amorphous Al2O3 with 7.2 OH/nm², reaction O-H* + MoCl5 → O-MoCl4* + HCl at a full inhibitor layer of methanesulfonic acid (bound by MeSO3H + OH* → CH3SO3* + H2O; 3.6 per nm²), less one molecule per cell,, 10 Pa gas pressure, 1.11 nm² cell / transition-state theory on optB88-vdW//r²SCAN+rVV10 (remark: not checked against measurements; one patch of a glass that a learned potential made; the slab has a lower form; with estimated vibrations) / log10(net TOF / s⁻¹) at 250 °C, without competing reactions 4.0 / log10(net TOF / s⁻¹) at 400 °C, without competing reactions 3.3 / log10(net TOF / s⁻¹) at 550 °C, without competing reactions 2.7
gaseous LuBr3 / PBE0-D3(BJ) / dipole moment 0.00 D / HOMO level -8.47 eV / calculated HOMO-LUMO separation 5.58 eV / zero-point correction 5.0 kJ/mol / standard-state entropy at 298 K 374 J/(mol K) / strongest IR band position (harmonic) 252 cm^-1
step NH2* + O* → NH* + OH* on the Al-terminated γ-TiAl(110) surface / r²SCAN+rVV10//rev-vdW-DF2 (remark: not checked against measurements; the slab's lower magnetic state isn't used) / energy change of the surface reaction, each species adsorbed on its own 0.73 eV
MgO(100) (clean surface), Si atom (in C3H9Si; bonded to 3 C, and to O of the surface) of the adsorbed product of the step SiMe3(NMe2) → SiMe3* + NMe2*, surface coverage 0.71 nm⁻² / HSE06 ΔSCF on r²SCAN+rVV10 geometries (remark: not checked against measurements; the product may have lower forms) / ΔBE(Si 2p3/2) vs. Si bonded to N and 3 C in Me3SiNMe2(g) -0.56 eV
ion-pair production in the gas phase (e + Mo(O)H → MoO⁺ + H⁻ + e) / CCSD(T)//ωB97X-D3(BJ) (remark: not checked against measurements; some of this molecule's thresholds have a large triples correction; a ground state's spin is unsure) / thermochemical reaction threshold ΔE(0 K) 9.66 eV
7-cation-layer brookite TiO2(001) slab in vacuum, bare slab, Miller indices for a 9.2 × 5.4 × 5.1 Å cell / one-shot HSE06 on r²SCAN+rVV10 orbitals and geometries (remark: not checked against measurements; these methods wrongly put other TiO2 phases below rutile) / relative energy E_rel (bulk P42/mnm rutile = 0) 167.0 meV per cation / total energy of the uncleaved crystal relative to that of bulk rutile (space group P42/mnm) -42.7 meV per cation
IGZO in P2/m, selenium-on-oxygen substitution, cation-ordered model, O sublattice site surrounded by 1 Ga + 3 In at 2.15 Å on average, spin moment 1 μB at charge +3 and 0 μB at charge +2, higher-energy local minimum at charge +2 / DD-r²SCAN + one-dimensional multiphonon theory with HSE06 coupling (remark: it has rearranged away from the named sites; one charge is never the lowest (negative U); an unsure charge correction; one vibration describes it poorly; the repulsion is overstated; depends on where the coupling is taken; such values missed their lab check badly, and real capture can be far faster) / direct nonradiative multiphonon hole capture cross section at room temperature, initial charge state +2 6.8e-23 cm²
otherwise H-covered 4H-SiC(000-1) with bilayer steps, reaction CH3* + H* → CH2* + H2(g) (elimination from an adsorbed fragment; the group's H leaves with the other site's H, and its C atom bonds to that site) at two neighbouring atoms of a step's edge (Si-CH3 and Si-H), 2.62 nm² cell / RPBE//r²SCAN+rVV10 (remark: not checked against measurements) / overall reaction energy, products separated 2.32 eV / reaction energy, final state = products on the surface before desorption 2.34 eV / ΔE_des of the gaseous product -0.03 eV